Simulation summary

crystal  space group  system  theory  remark  result
monoclinic hafnia  -  $\mathrm{Si_{Hf}}$ center, ground-state configuration in each charge state  HSE06  it may have changed its form; not checked against measurements  formation energy at -2% (001) biaxial strain relative to the unstrained crystal, q = 0 -527 meV
4H-silicon carbide  -  $\mathrm{B_{Si}}$-$\mathrm{H_{i}}$, ground-state configuration in each charge state  HSE06  a charge isn't stable at this strain; not checked against measurements  ΔE$_{form}$ (-2% biaxial strain, (001) plane, q = -1, E$_F$ at VBM) -458 meV
β-gallium(III) oxide  -  $\mathrm{C_{O}}$-$\mathrm{Mg_{Ga}}$, ground-state configuration in each charge state  HSE06  the pair may not be bound; a charge isn't stable at this strain; not checked against measurements  ΔE$_{form}$ (-2% biaxial strain, (001) plane, q = -1, E$_F$ at VBM) 626 meV
zircon-type hafnium silicate  -  $\mathrm{v_{O}}$-$\mathrm{v_{O}}$, ground-state configuration in each charge state  HSE06  a charge isn't stable at this strain; not checked against measurements  ΔE$_{form}$ (-2% biaxial strain, (001) plane, q = +2, E$_F$ at VBM) 72 meV
rhombohedral LaAlO3  R-3c  F on O's site next to interstitial H, in its lowest form at each charge  HSE06  rough, as the host's stress is far from linear; it may have changed its form; not checked against measurements  formation energy at -2% (001) biaxial strain relative to the unstrained crystal, q = 0 175 meV; change in defect formation energy at +1% strain under uniaxial stress along [100] for charge state 0, most favorable orientation -198 meV